Cl migration by the interstitial mechanism in Ta2C (P-3m1) (at rest Cl takes a site of C and pushes that atom out, at the highest saddle for diffusion within the (001) plane, Cl next to 4 Ta and 1 C) was studied in DFT-r2SCAN, where its shortest Cl-Ta distance equals 2.13 Å, its shortest Cl-C distance equals 2.53 Å, its distance of Cl from the nearest ideal Ta site equals 1.70 Å and its length of Cl's hop equals 1.87 Å.